| compound | case | theory | remark | ruthenium 3d5/2 electron binding energy below the Fermi level after calibration against a single experimental peak [eV] | binding energy offset of the ruthenium 3d5/2 photoemission peak from the substrate's own peak [eV] |
|---|---|---|---|---|---|
| Ru(0001) with one hcp-bound O atom per four top-layer Ru atoms (2×2 periodicity) | surface Ru atom (bonded to O and 9 Ru, and to Cl of the adsorbate; 1.1 Å below the adsorbate-free surface's top heavy atom; one of 4 alike) beside reacted Si2Cl6 (split into Cl4Si2 (on O and Ru) and 2 × Cl (on Ru)), coverage = 0.99/nm2 | RPBE ΔSCF on r²SCAN+rVV10 geometries | its lab check passed, but had no case like this; other products may be lower | 280.18 | 0.18 |